Q: What does r2SCAN+rVV10 give for the (11-20) surface of LaFe2Si (R-3m) (8.1 Å film)?
A: The workfunction is 3.69 eV.

Task: estimate the DFT (LDA) result for the (100) monoclinic CaTl2Br4 surface (C2/m) (18.3 Å film) (remark: doubtful: it includes the strain energy of another functional's geometry).
Answer: surface energy 0.12 J m⁻²

Q: What does DFT (r2SCAN) give for the (110) tetragonal NbNi surface (P4/mmm) (5.7 Å film)?
A: The mean density of states in a window of roughly ±0.2 eV centred on EF is 0.961 states/eV per atom.

Q: What does DFT (PBEsol) give for Mg3Zr4 (I4/mmm)?
A: The ΔHf is -0.02 eV atom⁻¹.

Q: What does SevenNet-0 (machine-learned potential) give for a neutral Ni monovacancy (V_Ni) (4-fold site) in tetragonal Y2Ni3IrGe4 (P-4m2) (30-atom cell, from the pure elements)?
A: The energy of formation is 1.01 eV.

Task: estimate the hybrid DFT (HSE06) result for the (100) tetragonal Fe7Ir surface (I4/mmm) (10.1 Å film) (remark: doubtful: it includes the strain energy of another functional's geometry).
Answer: surface energy 2.30 J m⁻²

Q: What does DFT (PBEsol) give for a Hg atom occupying an In lattice site (Hg_In) in monoclinic AgZnInSe3 (Cm) (1 in 6)?
A: The energy of substitution is 1.15 eV.

Task: estimate the DFT (LDA) result for a thin film exposing the (11-20) face of SrPdSb (about 9 Å thick (on the ordered crystal's own axes)).
Answer: mean density of states in a window of roughly ±0.2 eV centred on EF 0.715 states/eV per atom

Q: What does HISS give for a Hf atom occupying a Zr lattice site (Hf_Zr) (next to 3 Mg, 3 Sc and 6 Zr) in monoclinic Mg3ScZr2 (C2/m) (1 in 12)?
A: The mean density of states in a window of roughly ±0.4 eV centred on EF is 0.709 states/eV per atom.

Task: estimate the PET-MAD-S 1.6 (machine-learned potential) result for hexagonal Sc4InBiN2 (P-6m2).
Answer: compression modulus 98 GPa

Q: What does DFT (r2SCAN) give for a neutral Ag monovacancy (V_Ag) in monoclinic SrAg2RhF8 (P2/m) (36-atom cell)?
A: The maximum local spin moment is 0.540 Bohr magnetons.

Task: estimate the SOGGA result for Al4Zr2C5 (R-3m).
Answer: mean density of states in a window of roughly ±0.4 eV centred on EF 0.175 states/eV per atom